* K2SeBr3I3 (R3m): PET-OMat-S (machine-learned potential) average volume per atom 39.2 Å3/atom
* monoclinic Al$_5$In (P2/m): MACE-MPA-0 (machine-learned potential) average volume per atom 18.1 Å3/atom
* ScGe2SbS5, sheet: HSE (remark: doubtful) ionization potential 6.81 eV
* Ru3Pd2Ge2Si3 (Cmmm): GGA-PBEsol average volume per atom 13.4 Å3/atom
* monoclinic KSbSe$_2$ (P2/c), -4.5% biaxial strain parallel to (100), zero out-of-plane strain: PET-MAD-S 1.6 (machine-learned potential) lowest optical phonon frequency at Γ (imaginary shown as negative) 20.24 1/cm
* orthorhombic Al$_4$Pt (Ccce): LDA (VWN) density of electronic states g(E) within roughly 0.2 eV on either side of the Fermi level 0.384 states/eV per atom
* SnSi2 (P-3m1): r²SCAN average volume per atom 24.3 Å3/atom
* MoWO5 (Amm2): PET-OMAD-S (machine-learned potential) average volume per atom 13.1 Å3/atom
* CoNiSn8 (C222): SevenNet-l3i5 (machine-learned potential) average volume per atom 23.0 Å3/atom
* rhombohedral As$_2$B$_3$In$_2$N$_3$ (R3m), at 3 gigapascals: rVV10 average volume per atom 13.1 Å3/atom
* monoclinic Ge$_3$Si$_3$Sn$_2$ (Cm), +2% [100] uniaxial strain: GFN1-xTB (tight binding) average volume per atom 25.3 Å3/atom
* tetragonal CdHgSe$_2$ (P$\bar{4}$m2): PET-MAD-S 1.6 (machine-learned potential) average volume per atom 29.3 Å3/atom